DFT results

[DFT (r2SCAN)] BaSr₅Mg₄ (space group P4/mmm), neutral Srᵢ center, 40-atom cell: density of states within about 0.4 eV of the Fermi level = 0.966 states/eV per atom
[DFT (r2SCAN)] Zr₃Pd₅ (space group P4/mmm), Cd_Pd center (site 2 of 3), 1 in 20: density of states within about 0.4 eV of the Fermi level = 0.571 states/eV per atom
[hybrid DFT (HSE06)] Ti₃WZn₂ (space group P4/mmm): density of states within about 0.4 eV of the Fermi level = 0.610 states/eV per atom
[DFT (PBEsol)] Ti2WMn3 (space group P4/mmm), neutral Mn vacancy (8-fold site), 24-atom cell: density of states within about 0.4 eV of the Fermi level = 0.778 states/eV per atom, net spin moment of the cell = 0.000 μB, largest spin moment on one atom = 0.000 μB